AuBiSbF12 (P1) by r2SCAN+D3(BJ) (remark: doubtful: the cell and its end members may not have kept one structure) -> energy of mixing from AuSb2F12 and AuBi2F12 in the P-1 structure 14.27 meV/atom